## triclinic InSeO3F(100) surface [P-1, #2], 8.2 Å thick
hybrid DFT (HSE06) results
calculated band gap: 4.65 eV

## rhombohedral Co3Cu(11-20) surface [R-3m, #166], 3.7 Å thick
DFT (r2SCAN) results
calculated band gap: 0.00 eV

## SnPtGe [F-43m], (110) surface, 11.0 Å film
r2SCAN+SOC results
calculated band gap: 0.00 eV

## hexagonal Rb2NaP [P6_3/mmc, #194]
DFT (r2SCAN) results
calculated band gap: 0.65 eV

## trigonal bismuth fluoride(0001) surface [P-3c1, #165], 7.2 Å thick
hybrid DFT (HSE06) results
calculated band gap: 6.17 eV

## monoclinic V5Ru2(100) surface [C2/m, #12], 13.9 Å thick
r2SCAN+SOC results
calculated band gap: 0.00 eV

## orthorhombic Nb3SiN [Cmcm, #63]
hybrid DFT (HSE06) results
calculated band gap: 0.00 eV

## hexagonal Ru3Ni(11-20) surface [P-6m2, #187], 4.0 Å thick
EV93 results
calculated band gap: 0.00 eV

## OsAl [Pm-3m], (110) surface, 12.7 Å film
DFT (LDA) results
calculated band gap: 0.00 eV
lab value: bulk OsAl (Pm-3m): band gap 0 eV (a metal, no gap)

## tetragonal PtPd3Ni4(100) surface [I4/mmm, #139], 9.4 Å thick
AM05 results
calculated band gap: 0.00 eV

## orthorhombic GaAl2As3(100) surface [Pmn2_1, #31], 10.0 Å thick
hybrid DFT (HSE06) results
calculated band gap: 1.41 eV

## tetragonal RhPt4Al5(101) surface [P4/m, #83], 8.5 Å thick
hybrid DFT (HSE06) results
calculated band gap: 0.00 eV

## monoclinic ZrBr2I2 [C2/c, #15]
HSE06+D3 results
calculated band gap: 3.20 eV

## barium aluminum sulfide, (100) slab, film thickness ~8 Å, plane indexed on the ordered lattice, Se replacing the outermost S atoms
hybrid DFT (HSE06) results
calculated band gap: 4.22 eV

## monoclinic Fe3CoNi6(010) surface [P2_1/m, #11], 4.0 Å thick
hybrid DFT (HSE06) results
calculated band gap: 0.00 eV

## hexagonal SrCu2Sn(11-20) surface [P6_3/mmc, #194], 8.8 Å thick
DFT (r2SCAN) results
calculated band gap: 0.00 eV

## cubic LiYPtGe [F-43m, #216]
ωB97X results
calculated band gap: 4.58 eV

## orthorhombic Al2InSb3 [Cmc2_1, #36]
PBEsol0 results
calculated band gap: 2.03 eV

## Mg3HfAu4 [P4/mmm], (110) surface, 4.6 Å film
r2SCAN+SOC results
calculated band gap: 0.00 eV

## Rh2Pt [P-3m1]
hybrid DFT (HSE06) results
calculated band gap: 0.00 eV

## GaVO4 [P2/c]
DFT (r2SCAN) results
calculated band gap: 1.81 eV

## rhombohedral GaAl3BAs5 [R3m, #160]
hybrid DFT (HSE06) results
calculated band gap: 0.84 eV

## monoclinic Cd3ZnS3Se [Cm, #8]
hybrid DFT (HSE06) results
calculated band gap: 1.95 eV

## trigonal LaScPd2Ga2(10-10) surface [P-3m1, #164], 3.8 Å thick
hybrid DFT (HSE06) results
calculated band gap: 0.00 eV